DFT results

TiTaSi4 [P21/m] by LDA → density of states within about 0.4 eV of the Fermi level 0.402 states/eV per atom
chalcopyrite-type ZnGeP2 (110), 7.8 Å slab by PBEsol → ionization energy 5.34 eV
monoclinic Mn3ZnF8 [#10] by HSEsol → largest spin moment on one atom 4.652 μB
InBiSb2Se2Te4 [Pm] by PBEsol+D3 (remark: doubtful: it includes the strain energy of another functional's geometry) → energy of mixing from BiSbSeTe2 and InSbSeTe2 in the Pm structure 8.281 meV/atom
tetragonal BeTa2 (101) [#140], 3.8 Å slab by PBEsol → mean distance to the nearest neighbour 2.417 Å, distance between the film's outermost nuclei 2.131 Å, shortest distance between two atoms 2.271 Å
SnBiSbTe4 [R3m], sheet, 1 layer by rev-vdW-DF2 → ionization energy 5.17 eV
monoclinic Ga2AlSbAs2 [#5] by PBE → hole mass (harmonic mean over directions) 0.110 m_e
orthorhombic In5P2As2Sb (100) [#44], 6.6 Å slab by PBE → mean distance to the nearest neighbour 2.628 Å, distance between the film's outermost nuclei 5.280 Å, shortest distance between two atoms 2.549 Å
Pb2GeSn [R3m], Sb substituting for Ge, 25% Sb by rSCAN → density of states within about 0.4 eV of the Fermi level 0.233 states/eV per atom
tetragonal ThSbTe (100) [#129], 10.9 Å slab by r²SCAN+SOC (remark: doubtful: it includes the strain energy of another functional's geometry) → surface energy 0.78 J/m²
rock-salt CaSe [Fm-3m], As substituting for Se, 1 in 16 by r2SCAN → lattice constant a 5.949 Å, mean distance from the doped site to its 6 nearest neighbours 2.984 Å, change in volume per atom 0.321 %
trigonal Ga2AlP3 (11-20) [#156], 7.8 Å slab by PBE → ionization energy 5.51 eV
rhombohedral CdMg4SeTe4 [#166] by LDA → density of states within about 0.4 eV of the Fermi level 0.170 states/eV per atom
SnSi5Ge6 [P3m1], neutral Ge vacancy (site 1 of 6), 36-atom cell, from the pure elements by PBE (remark: doubtful: it includes the strain energy of another functional's geometry) → formation energy 2.18 eV
trigonal Pt2Ga3 (0001) [#164], 15.7 Å slab by PBEsol → work function 4.46 eV
willemite-II Si3N4 [I-43d], Al substituting for Si, 1 in 24 by PBE+D3(BJ) (remark: doubtful: it includes the strain energy of another functional's geometry) → substitution energy 1.19 eV
monoclinic CdHgBr4 [#12], freestanding sheet, 1 monolayer by PBEsol+D3(BJ) → ionization energy 7.13 eV
Na3LiI4 [P-43m], neutral Cu interstitial, 32-atom cell by PBE → largest shift of a host atom 0.138 Å
monoclinic InAl3As2Sb2 [#6] by PBEsol → electron effective mass 0.11 electron masses
trigonal HfPtSe4 [#164], neutral Cu interstitial, simulation box of 24 atoms by LDA (remark: doubtful) → density of states within about 0.4 eV of the Fermi level 0.191 states/eV per atom
Ta3N5, (001) slab, approximately 10 Å thick, with Sb on the outermost Ta sites by PBE → ionization energy 4.99 eV
rhombohedral Cd5S3Se2 (11-20) [#160], 6.4 Å slab by PBE → surface energy 0.33 J/m²
monoclinic Ga5AlP6 (010) [#8], 17.3 Å slab by PBE → calculated smallest direct gap 1.581 eV
In3Ga9TeSe2S9 [P31m] by MACE-MPA-0+D3(BJ) (machine-learned potential) → volume 24.5 Å³ per atom